At the rVV10 level, a (010)-oriented Mg2CdO3 surface (Immm) (6.7 Å slab) (remark: doubtful: it includes the strain energy of another functional's geometry) shows a surface energy of 0.82 J/m².

When Ag (Fm-3m) is measured, the mean surface energy is 1.14 J/m². At the PET-OMat-S (machine-learned potential) level, a (0001)-oriented 4H-Ag surface (P63/mmc) (7.3 Å slab) shows a surface energy of 0.72 J/m².

At the GGA-PBE level, a (11-20)-oriented ordered InP0.5Sb0.5 surface (R3m) (6.6 Å slab) (remark: doubtful: it includes the strain energy of another functional's geometry) shows a surface energy of 0.41 J/m².

At the r2SCAN+rVV10 level, a (100)-oriented Ga2S2Te surface (I41md) (14.5 Å slab) shows a surface energy of 0.70 J/m².

At the LDA level, the (11-20) surface of Ge3C (R3m) (7.1 Å film) shows a surface energy of 0.84 J/m².

At the GGA-PBE level, a (100)-oriented TaZrCu surface (I4mm) (7.2 Å slab) (remark: doubtful: it includes the strain energy of another functional's geometry) shows a surface energy of 2.19 J/m².

At the r²SCAN level, a (110)-oriented B2 TiCo surface (4.2 Å slab) (remark: doubtful: it includes the strain energy of another functional's geometry) shows a surface energy of 2.21 J/m².

According to GGA-PBEsol, a (100)-oriented ZrCuSn2 surface (P4/nmm) (8.3 Å slab) has a surface energy of 1.39 J/m².